Calculated properties

r²SCAN gives perovskite YGaO3 (Pnma, No. 62) (at T = 300 K) a median free path (heat carriers) of 42 nm, a median speed (heat carriers) of 3.5 km/s and a median lifetime (heat carriers) of 9.7 ps.

r2SCAN+rVV10 gives rhombohedral ZnInAsSe (R3m, No. 160) (at T = 600 K) a median free path (heat carriers) of 47 nm, a median speed (heat carriers) of 2.1 km/s and a median lifetime (heat carriers) of 21 ps.

r²SCAN predicts that Li2MgGeO4 (Pmn21) (at 300 K) has a median free path (heat carriers) of 53 nm, a median speed (heat carriers) of 3.4 km/s and a median lifetime (heat carriers) of 15 ps.

r²SCAN predicts that rhombohedral RbScS2 (R-3m, No. 166) (at T = 600 K) has a median free path (heat carriers) of 7.2 nm, a median speed (heat carriers) of 2.9 km/s and a median lifetime (heat carriers) of 3.1 ps.